Simulation summary

- Rh3Zn2In2 (C2/m, monoclinic): DFT-r2SCAN states at the Fermi level 0.42 per eV per atom
- Cs2U2ZrSe6 (C2/m, monoclinic): r2SCAN+rVV10 states at the Fermi level 0.10 per eV per atom
- Ti2CuSb3 (P-4m2, tetragonal): DFT-r2SCAN states at the Fermi level 0.61 per eV per atom
- Ga2SnBi2 (I4/mmm): r2SCAN+rVV10 states at the Fermi level 0.44 per eV per atom
- Ti5S2 (C2/c): DFT-r2SCAN states at the Fermi level 0.78 per eV per atom
- Y5Tl3 (P6_3/mcm, hexagonal): DFT-r2SCAN states at the Fermi level 1.08 per eV per atom
- NdNi2Sn2 (P4/nmm, tetragonal): DFT-r2SCAN states at the Fermi level 0.57 per eV per atom
- Ni2CuAl (Fm-3m): DFT-r2SCAN states at the Fermi level 0.52 per eV per atom
- La2NiPtN (P4/mmm, tetragonal): DFT-r2SCAN states at the Fermi level 0.64 per eV per atom
- Ni2Pd6Pt (C2/m, monoclinic): DFT-r2SCAN states at the Fermi level 0.90 per eV per atom
- ScRh8 (I4/mmm, tetragonal): DFT-r2SCAN states at the Fermi level 1.26 per eV per atom
- ZrCuAu2 (Pmmn, orthorhombic): DFT-r2SCAN states at the Fermi level 0.45 per eV per atom
- PrCoIn5 (P4/mmm, tetragonal): DFT-r2SCAN states at the Fermi level 0.33 per eV per atom
- LaAgIn6 (Cmmm, orthorhombic): DFT-r2SCAN states at the Fermi level 0.46 per eV per atom
- Sr2IrPtSn4 (Amm2, orthorhombic): DFT-r2SCAN states at the Fermi level 0.36 per eV per atom
- Pt6Cu2In (P42/mnm): DFT-r2SCAN states at the Fermi level 0.50 per eV per atom
- Sr2Pd3Ag (R-3m): DFT-r2SCAN states at the Fermi level 0.38 per eV per atom
- Ni9GeAs2 (P4/mmm, tetragonal): DFT-r2SCAN states at the Fermi level 0.70 per eV per atom
- BaZrBi2 (R-3m, rhombohedral): r2SCAN+rVV10 states at the Fermi level 0.20 per eV per atom
- MgRhPt6 (P4/mmm, tetragonal): DFT-r2SCAN states at the Fermi level 1.16 per eV per atom
- V2Rh3Ir3 (P-6m2): DFT-r2SCAN states at the Fermi level 0.44 per eV per atom
- ZrMo2 (P6_3/mmc, hexagonal): DFT-r2SCAN states at the Fermi level 0.53 per eV per atom
- Ti2MnPt (P4/mmm, tetragonal): DFT-r2SCAN states at the Fermi level 0.60 per eV per atom
- Hf2Ti4N3S3 (C2/c, monoclinic): DFT-r2SCAN states at the Fermi level 0.42 per eV per atom